Computed values

Calculations on a two-dimensional (2D) nanosheet of FeOCl-type ZrNBr (1 ML) with r2SCAN+D3(BJ) yield a mean electron effective mass of 0.34 electron masses.

With r2SCAN+rVV10, we obtain for the point defect V_{Te}⁰ (next to 3 Sb) in GeSb₂Te₄ [R3m] (28-atom host supercell) a calculated gap between filled and empty levels of 0.136 eV.

With optB88-vdW, we obtain for the (100) surface plane of C54 TiGe₂ (film thickness 3.8 Å) a density of states within about 0.2 eV of the Fermi level of 0.661 states/eV per atom.

Calculations on ordered CdSe₀.₂Te₀.₈ [R3m] with DFT (PBEsol) (remark: doubtful: the gap is so narrow that the bands may be inverted) yield a mean electron effective mass of 0.03 electron masses.

Calculations on the (112̄0) surface plane of 1H-CaAlSi (film thickness 8.4 Å) with r2SCAN meta-GGA yield a work function of 4.22 eV.

With DFT (PBEsol), we obtain for the (001) surface plane of Co [Fm3̄m] (film thickness 5.2 Å) a density of states within about 0.2 eV of the Fermi level of 1.481 states/eV per atom, a spin polarisation near the Fermi level of -78.69 % and a largest spin moment on one atom of 1.915 μB.

With DFT (PBE), we obtain for a neutral Li interstitial in NiO [R-3m] (28-atom cell) (remark: doubtful: the moment doesn't fit the electron count, so bands are partly filled on this k-mesh) a net spin moment of the cell of 0.812 μB and a largest spin moment on one atom of 1.312 μB.

Calculations on Hf substituting for Zr in Zr2TiN3 [P-3m1] (1 in 8) with r2SCAN+D3(BJ)+SOC yield a density of states within about 0.4 eV of the Fermi level of 0.334 states/eV per atom.

Calculations on a (100)-oriented slab of TaTiSi₂ (approximately 10 Å thick, indexed in the unit cell of the ordered structure) with DFT (PBE) yield a density of states within about 0.2 eV of the Fermi level of 0.617 states/eV per atom.

With HSE06@PBE, we obtain for the (001) surface plane of rock salt PbTe [Fm3̄m] (film thickness 16.1 Å) an ionization potential of 4.68 eV. As measured, PbTe (Fm-3m) has an ionisation energy of 5 eV (photoemission threshold).

Calculations on the point defect Ag_{Li} in LiHg₃ [P6₃/mmc] (1-in-6 doping, with +1.2% equibiaxial strain parallel to (0001)) with DFT (PBEsol) yield a lattice constant a of 6.318 Å, a lattice constant c of 4.716 Å, a mean distance from the doped site to its 12 nearest neighbours of 3.071 Å and a change in volume per atom of 0.123 %.

With DFT (PBE), we obtain for the point defect As_{Se} (site 2 of 2) in SnSSe [C2] (1/8 substitution) a net spin moment of the cell of 0.955 μB and a largest spin moment on one atom of 0.226 μB.

Calculations on SrBaPbF₆ [P3m1] with SevenNet-0 (machine-learned potential) yield a bulk modulus of 62 GPa.

With DFT (PBE), we obtain for Cl substituting for S (site 2 of 3) in Cu3AsS4 [Pmn21] (1 in 16) a lattice constant a of 7.447 Å, a lattice constant b of 6.619 Å, a lattice constant c of 6.205 Å, a mean distance from the doped site to its 4 nearest neighbours of 2.544 Å and a change in volume per atom of 1.411 %.

Calculations on AlIn3P4 [P-43m] with DFT (PBE) yield a lattice constant a of 5.832 Å.

Calculations on a two-dimensional (2D) nanosheet of NaBiAsBr [R3m] (1 ML) with vdW-DF (remark: doubtful) yield an electron affinity of 3.44 eV.

With DFT (PBEsol), we obtain for the (101̄0) surface plane of wurtzite HgTe (film thickness 15.9 Å) a mean distance to the nearest neighbour of 2.784 Å, a distance between the film's outermost nuclei of 13.76 Å and a shortest distance between two atoms of 2.710 Å.

Calculations on the point defect Hᵢ⁰ in fluorite CaF₂ (24-atom host supercell) with HSE06@PBE yield a calculated widest gap near the Fermi level of 5.049 eV, a calculated gap between filled and empty levels of 5.049 eV, a net spin moment of the cell of 1 μB and a largest spin moment on one atom of 0.258 μB. As measured, undoped CaF2 (Fm-3m) has a band gap of 12.2 eV.

Calculations on the (101̄0) surface plane of MoP [P6₃/mmc] (film thickness 8.3 Å) with revPBE (remark: doubtful: it includes the strain energy of another functional's geometry) yield a surface energy of 1.37 J/m².

With Stillinger-Weber (force field), we obtain for a two-dimensional (2D) nanosheet of ordered W₀.₅Mo₀.₅TeSe an energy of mixing from WMoTe4 and WMoSe4 as such sheets of 26.01 meV/atom.

Calculations on LaYRh₆B₂ [P4/mmm] with DFT (PBE) yield a shear modulus (Hill average) of 73.55 GPa, a Young's modulus (Hill average) of 193.4 GPa, an elastic constant C11 of 313.2 GPa, an elastic constant C12 of 104.0 GPa, an elastic constant C13 of 105.0 GPa and an elastic constant C33 of 310.3 GPa.

Calculations on the (001) surface plane of C54-TiSi₂ (film thickness 17.0 Å) with vdW-DF-cx yield a work function of 3.77 eV. In experiments on TiSi2 (Fddd), the work function is 4 eV (approximate mid-value of reported values).

With DFT (PBE), we obtain for Y4Sb2S3 [P-6m2] a formation energy of -1.56 eV per atom.

With r2SCAN meta-GGA, we obtain for the (110) surface of ZrGeTe4 [Cmc21] (3.8 Å film) (remark: doubtful: it includes the strain energy of another functional's geometry) a surface energy of 0.35 J/m².

Calculations on the (100) surface plane of Al₂Cu [C2/m] (film thickness 13.4 Å) with r2SCAN meta-GGA yield a density of states within about 0.2 eV of the Fermi level of 0.328 states/eV per atom.

With DFT (PBE), we obtain for the point defect C_{N} (site 1 of 2) in Li₄H₃ZnN₃ [Imm2] (dopant: C, 16.7%) (remark: doubtful) a change in volume per atom of 2.108 %.

With HSEsol, we obtain for the (010) surface plane of ordered ZnS₀.₆Se₀.₂Te₀.₂ [Imm2] (film thickness 7.9 Å) an ionization potential of 5.76 eV.

Calculations on the point defect N_{C} (next to 3 C and 1 Si) in SiC₃ [R3m] (-0.75% biaxial strain in the (0001) plane (cubic {111}), 1 in 21 substituted) with HSE06 hybrid DFT yield a calculated gap between filled and empty levels of 1.184 eV, a net spin moment of the cell of 0.999 μB and a largest spin moment on one atom of 0.388 μB.

With DFT-LDA, we obtain for the point defect Ti_{Ta} (site 2 of 2) in ordered Ta₀.₅Nb₀.₅As₀.₂₅P₀.₇₅ [C2] (1/8 substitution) a lattice constant a of 4.712 Å, a lattice constant b of 11.31 Å, a lattice constant c of 4.704 Å, a mean distance from the doped site to its 6 nearest neighbours of 2.506 Å and a change in volume per atom of -0.223 %.

Calculations on a sheet of ZrSSe [P3m1] (2 layers) with PET-MAD-S 1.6+D3(BJ) (machine-learned potential) yield a cleavage energy of 0.35 J/m².

Calculations on a sheet of 1T-SnSe2 [P-3m1] (4 layers) with HSEsol yield a calculated smallest direct gap of 1.496 eV. As measured, bulk SnSe2 (CdI2 type (C6), P-3m1) has a smallest direct gap of 1.62 eV (direct transition, optical absorption).

With DFT (PBE), we obtain for the point defect Mg_{Ti} in α-Ti [P6₃/mmc] (dopant: Mg, 6.25%) a density of states within about 0.4 eV of the Fermi level of 1.276 states/eV per atom.